First-principles data

C22H20N2O3 (P1) by r2SCAN+rVV10 -> electron density of states mass 21 m_e, effective density of conduction states at 300 K 2.5e+21 per cm³, distance to the next conduction band 1.56 eV, hole mass 43 m_e, hole density of states mass 18 m_e, effective density of valence states at 300 K 1.9e+21 per cm³